Within DFT-HSE06, bismuth replacing yttrium (Bi$_\text{Y}$) in cubic yttria [Ia$\bar{3}$] (charge +1, spin 1/2, on the Y site with 6 O at a mean 2.28 Å, about S6 symmetry, nucleus: Y with 6 O at 2.22 to 2.37 Å, 3.55 Å from the atom with the most spin, mean of 6 alike) (remark: this charge is never the stable one; the isotropic part lacks core polarization) is found to have an A$_{iso}$(⁸⁹Y) of 0.64 MHz and a ⁸⁹Y dipolar hyperfine coupling constant T (A∥ = A$_{iso}$ + 2T) of -0.10 MHz.